Calculated properties

Compound, Space group, Functional, Result
MgPdAgAu, F-43m, r2SCAN, CIE L* 83; a* coordinate in CIELAB color space 1; colour coordinate b* 11; C*_ab 11
rhombohedral PtCdF6, R-3, r2SCAN, elastic stiffness C15 -7.5 GPa
orthorhombic HfB, Cmcm, r2SCAN, "Drude plasma energy ħΩ_p 5.14 eV; RMS Fermi velocity 5.80 ×10⁵ m/s; ρ·λ 11.2 ×10⁻¹⁶ Ω m²; lowest plasma frequency ω_p 3.61 eV; ω_p,max 6.98 eV; product of resistivity and electron mean free path along the most favourable axis 6.17 ×10⁻¹⁶ Ω m²"
KCaCu2Cl6, P-1, r2SCAN+U+rVV10, magnetic moment at the Cu site 0.33 μ_B
orthorhombic MgNiFeO9P2, Pnma, r2SCAN+U, average electron effective mass 4.20 mₑ
Ca3EuMn2O8, P4mm, r2SCAN+U, nearest-neighbour bond length d(Mn–O) 1.88 Å; nearest-neighbour bond length d(Ca–O) 2.23 Å; nearest-neighbour bond length d(Eu–O) 2.26 Å
fluorite-type SmH2, -, r2SCAN, "ε″ (interband, 3 eV) 8.3; ε″ (interband, 5 eV) 6.0"
tetragonal AgRh2Hf, P4/mmm, r2SCAN, electric field gradient V_zz at Ag -4.82 ×10²¹ V/m²; EFG asymmetry (Ag) 0.00
orthorhombic Nb4InTe8, Imm2, r2SCAN+rVV10, m_e* along b 0.53 mₑ; electron effective mass m_e* along the a direction 2.0 mₑ; m_e* along c 3.3 mₑ
hexagonal Ti2Zr3Ge3, P63/mcm, r2SCAN, germanium 4p occupation number per atom 3.1; barycentre of the filled part of the Ge 4p band referenced to the Fermi energy -2.98 eV
Mg3Pt5, Cmmm, r2SCAN, calculated bandgap 0.00 eV
triclinic CuZr6O, P-1, r2SCAN, elastic stiffness C44 56.5 GPa; elastic stiffness C55 46.3 GPa; elastic stiffness C66 47.5 GPa; elastic stiffness C14 -10.2 GPa; elastic stiffness C15 -7.6 GPa; elastic stiffness C16 10.2 GPa
triclinic In2MnZnBr6, P1, r2SCAN+U+rVV10, size of the Mn NMR quadrupolar coupling C_Q 22.2 MHz; Mn NQR frequency ν_NQR (highest line) 5.91 MHz
tetragonal PdK3H5, P4/mbm, HSE06, calculated min. direct gap 4.14 eV; calculated band gap in the presence of spin-orbit coupling 4.13 eV
cubic ZnAgMgLa, F-43m, r2SCAN, 450 nm reflectance 51 %; 550 nm reflectance 54 %; 633 nm reflectance 65 %; 650 nm reflectance 66 %
Mn4Co8Ga3Ge, R-3m, r2SCAN, electric field gradient V_zz at Ge -0.38 ×10²¹ V/m²; EFG asymmetry (Ge) 0.00; size of the Ge NMR quadrupolar coupling C_Q 1.82 MHz; Ge NQR frequency ν_NQR (highest line) 0.303 MHz